First-principles data

Formula & Space group & System & Theory & Result \\
\hline
W2S3Se & P3m1 & I substituting for Se, 1 in 4 & rev-vdW-DF2 & a 3.207 angstrom; unit-cell edge length c 12.73 angstrom; mean dopant–neighbour distance over the 3 closest atoms 2.804 angstrom; change in cell volume per atom 1.578 % \\
GaAl3P3As & R3m & (11-20) surface, 5.8 Å film & LDA & electron affinity 5.4 eV \\
Sc₂YLaO₆(010) surface & Cm & film thickness 5.2 Å & TPSS & electron affinity 1.3 eV \\
Hf2CrN3 & P-3m1 & - & rSCAN & electronic density of states near the Fermi level (within about 0.4 eV) 0.291 states/eV per atom; spin polarisation of the electronic states near the Fermi level -10.03 %; largest atomic spin magnetic moment 2.303 μB \\